DFT results

compound; symmetry; experimental value; functional; result
Mg2Ge3O8; C2/m; -; a learned potential, quasi-harmonic to first order, on a structure that the potential relaxed and DFT didn't; "mean linear thermal expansivity at room temperature calculated with a machine-learned force field (MLFF) 5.5 ppm/K; mean linear thermal expansion coefficient from 300 to 1000 K predicted by a machine-learning potential 7.2 ppm/K; Grüneisen γ (300 K, ML potential) 0.95; MLIP-predicted isochoric thermal pressure coefficient at room temperature 2.65 MPa/K"
Sr12Zn2Co6O25; C2/m; -; a learned potential, quasi-harmonic to first order, on a structure that the potential relaxed and DFT didn't; "mean linear thermal expansivity at room temperature calculated with a machine-learned force field (MLFF) 10.1 ppm/K; mean linear thermal expansion coefficient from 300 to 1000 K predicted by a machine-learning potential 11.1 ppm/K; Grüneisen γ (300 K, ML potential) 1.26; MLIP-predicted isochoric thermal pressure coefficient at room temperature 3.32 MPa/K"
AlSb; F-43m; linear thermal expansion coefficient = 4.88 10⁻⁶/K (300 K), Grüneisen parameter = 0.6 (high-temperature value, thermal expansion), linear thermal expansion coefficient = 4.2 10⁻⁶/K (sphalerite, 300 K); a learned potential, quasi-harmonic to first order, on a structure that the potential relaxed and DFT didn't; "mean linear thermal expansivity at room temperature calculated with a machine-learned force field (MLFF) 4.3 ppm/K; mean linear thermal expansion coefficient from 300 to 1000 K predicted by a machine-learning potential 4.9 ppm/K; Grüneisen γ (300 K, ML potential) 0.58; MLIP-predicted isochoric thermal pressure coefficient at room temperature 0.75 MPa/K; lattice thermal expansion coefficient (1/a)(da/dT) at room temperature with an ML potential 4.3 ppm/K; b-axis CTE at room temperature (ML potential) 4.3 ppm/K"
TaMoB2; Amm2; -; a learned potential, quasi-harmonic to first order, on a structure that the potential relaxed and DFT didn't; "mean linear thermal expansivity at room temperature calculated with a machine-learned force field (MLFF) 5.4 ppm/K; mean linear thermal expansion coefficient from 300 to 1000 K predicted by a machine-learning potential 6.5 ppm/K; Grüneisen γ (300 K, ML potential) 1.71; MLIP-predicted isochoric thermal pressure coefficient at room temperature 4.90 MPa/K; lattice thermal expansion coefficient (1/a)(da/dT) at room temperature with an ML potential 4.7 ppm/K; b-axis CTE at room temperature (ML potential) 6.8 ppm/K"